Calculated properties

- Sc5Sn2As (space group I4/mcm): DFT-r2SCAN number of 3d electrons per scandium atom in filled states 1.9, occupied Sc 3d band center relative to the Fermi level -1.52 eV, number of 5s electrons per tin atom in filled states 1.4, occupied Sn 5s band center relative to the Fermi level -7.91 eV, number of 5p electrons per tin atom in filled states 3.3, occupied Sn 5p band center relative to the Fermi level -2.61 eV
- LaY2Rh (space group Cmcm): DFT-r2SCAN number of 5d electrons per lanthanum atom in filled states 2.4, occupied La 5d band center relative to the Fermi level -1.54 eV, number of 4f electrons per lanthanum atom in filled states 0.2, occupied La 4f band center relative to the Fermi level -1.57 eV, number of 4d electrons per yttrium atom in filled states 1.9, occupied Y 4d band center relative to the Fermi level -1.48 eV
- K3ScSi2O7 (space group P6_3/mmc): DFT-r2SCAN number of 3p electrons per potassium atom in filled states 6.0, normalized first moment of the occupied K 3p projected density of states about the VBM -11.86 eV, number of 3d electrons per scandium atom in filled states 1.2, normalized first moment of the occupied Sc 3d projected density of states about the VBM -2.92 eV, number of 3p electrons per silicon atom in filled states 0.9, normalized first moment of the occupied Si 3p projected density of states about the VBM -3.90 eV
- ScPdAuIn (space group F-43m): DFT-r2SCAN number of 3d electrons per scandium atom in filled states 1.8, occupied Sc 3d band center relative to the Fermi level -2.54 eV, number of 4d electrons per palladium atom in filled states 9.4, occupied Pd 4d band center relative to the Fermi level -3.14 eV, number of 5d electrons per gold atom in filled states 9.6, occupied Au 5d band center relative to the Fermi level -5.31 eV
- La2TiIr4Ge3 (space group P-4m2): DFT-r2SCAN number of 5d electrons per iridium atom in filled states 8.0, occupied Ir 5d band center relative to the Fermi level -3.05 eV, number of 4s electrons per germanium atom in filled states 1.4, occupied Ge 4s band center relative to the Fermi level -9.54 eV, number of 4p electrons per germanium atom in filled states 2.9, occupied Ge 4p band center relative to the Fermi level -3.94 eV
- SrPdZn (space group P-6m2): DFT-r2SCAN number of 4d electrons per palladium atom in filled states 9.7, occupied Pd 4d band center relative to the Fermi level -2.95 eV, number of 3d electrons per zinc atom in filled states 10, occupied Zn 3d band center relative to the Fermi level -7.45 eV
- ZrCuIn (space group P6_3mc): DFT-r2SCAN number of 4d electrons per zirconium atom in filled states 3.0, occupied Zr 4d band center relative to the Fermi level -1.88 eV, number of 3d electrons per copper atom in filled states 9.6, occupied Cu 3d band center relative to the Fermi level -3.30 eV, number of 5s electrons per indium atom in filled states 1.2, occupied In 5s band center relative to the Fermi level -6.08 eV
- Tl2AsF5 (space group Cmcm): r²SCAN+rVV10 number of 6s electrons per thallium atom in filled states 1.9, normalized first moment of the occupied Tl 6s projected density of states about the VBM -2.38 eV, number of 6p electrons per thallium atom in filled states 0.5, normalized first moment of the occupied Tl 6p projected density of states about the VBM -3.82 eV, number of 4s electrons per arsenic atom in filled states 1.6, normalized first moment of the occupied As 4s projected density of states about the VBM -7.22 eV
- Ni3Co3S8 (space group R-3m): DFT-r2SCAN number of 3d electrons per nickel atom in filled states 8.5, occupied Ni 3d band center relative to the Fermi level -2.74 eV, number of 3d electrons per cobalt atom in filled states 7.6, occupied Co 3d band center relative to the Fermi level -2.36 eV, number of 3p electrons per sulfur atom in filled states 4.6, occupied S 3p band center relative to the Fermi level -4.13 eV
- Hf3Pd4As4 (space group Pm): DFT-r2SCAN number of 4p electrons per arsenic atom in filled states 3.7, occupied As 4p band center relative to the Fermi level -4.23 eV
- Hf2Ti4Sn3N3 (space group C2/c): DFT-r2SCAN number of 5d electrons per hafnium atom in filled states 2.8, occupied Hf 5d band center relative to the Fermi level -3.59 eV, number of 3d electrons per titanium atom in filled states 2.8, occupied Ti 3d band center relative to the Fermi level -2.53 eV, number of 5s electrons per tin atom in filled states 1.4, occupied Sn 5s band center relative to the Fermi level -8.13 eV
- MgIn2Ga4 (space group Cmmm): DFT-r2SCAN number of 4p electrons per gallium atom in filled states 2.1, occupied Ga 4p band center relative to the Fermi level -3.83 eV
- Sr2Pd4CuGe3 (space group P-4m2): DFT-r2SCAN number of 4p electrons per germanium atom in filled states 3.1, occupied Ge 4p band center relative to the Fermi level -3.01 eV
- La2Pd2Pt (space group Immm): DFT-r2SCAN number of 5d electrons per platinum atom in filled states 9.0, occupied Pt 5d band center relative to the Fermi level -3.06 eV
- YZn6Ga2 (space group P4/mmm): DFT-r2SCAN number of 4p electrons per gallium atom in filled states 3.0, occupied Ga 4p band center relative to the Fermi level -3.47 eV
- MgGa6Al5 (space group C2/m): DFT-r2SCAN number of 4s electrons per gallium atom in filled states 1.2, occupied Ga 4s band center relative to the Fermi level -5.59 eV, number of 4p electrons per gallium atom in filled states 2.0, occupied Ga 4p band center relative to the Fermi level -4.37 eV, number of 3p electrons per aluminum atom in filled states 2.0, occupied Al 3p band center relative to the Fermi level -4.61 eV
- SrRuIrGa2 (space group I-4m2): DFT-r2SCAN number of 4p electrons per gallium atom in filled states 2.3, occupied Ga 4p band center relative to the Fermi level -2.50 eV
- Tl5Br4Cl (space group Immm): r²SCAN+rVV10 number of 6s electrons per thallium atom in filled states 1.9, normalized first moment of the occupied Tl 6s projected density of states about the VBM -3.90 eV, number of 6p electrons per thallium atom in filled states 0.8, number of 4p electrons per bromine atom in filled states 5.4, normalized first moment of the occupied Br 4p projected density of states about the VBM -2.06 eV, number of 3p electrons per chlorine atom in filled states 5.4
- Sr2LaPtO6 (space group P21/c): DFT-r2SCAN number of 5d electrons per lanthanum atom in filled states 1.3, occupied La 5d band center relative to the Fermi level -2.94 eV, number of 4f electrons per lanthanum atom in filled states 0.3, occupied La 4f band center relative to the Fermi level -1.91 eV, number of 5d electrons per platinum atom in filled states 7.3, occupied Pt 5d band center relative to the Fermi level -4.31 eV
- TbIr2Ge2 (space group P4/nmm): DFT-r2SCAN number of 5d electrons per terbium atom in filled states 2.1, occupied Tb 5d band center relative to the Fermi level -2.86 eV, number of 5d electrons per iridium atom in filled states 8.1, occupied Ir 5d band center relative to the Fermi level -3.16 eV, number of 4s electrons per germanium atom in filled states 1.3, occupied Ge 4s band center relative to the Fermi level -9.71 eV
- EuSn3 (space group Pm-3m): DFT-r2SCAN number of 5d electrons per europium atom in filled states 2.1, occupied Eu 5d band center relative to the Fermi level -3.40 eV, number of 4f electrons per europium atom in filled states 6.8, occupied Eu 4f band center relative to the Fermi level -0.62 eV, number of 5s electrons per tin atom in filled states 1.5, occupied Sn 5s band center relative to the Fermi level -6.99 eV
- Ba4AcIr3O12 (space group C2/m): DFT-r2SCAN number of 5d electrons per iridium atom in filled states 6.5, normalized first moment of the occupied Ir 5d projected density of states about the VBM -4.09 eV, number of 2p electrons per oxygen atom in filled states 4.9, normalized first moment of the occupied O 2p projected density of states about the VBM -3.64 eV
- LaHfZrN3 (space group P2_1/m): DFT-r2SCAN number of 4d electrons per zirconium atom in filled states 2.3, occupied Zr 4d band center relative to the Fermi level -3.60 eV, number of 2p electrons per nitrogen atom in filled states 4.0, occupied N 2p band center relative to the Fermi level -4.21 eV
- SrAu2InAl (space group I-4m2): DFT-r2SCAN number of 5d electrons per gold atom in filled states 9.7, occupied Au 5d band center relative to the Fermi level -5.01 eV, number of 5s electrons per indium atom in filled states 1.3, occupied In 5s band center relative to the Fermi level -5.80 eV, number of 5p electrons per indium atom in filled states 2.4, occupied In 5p band center relative to the Fermi level -3.28 eV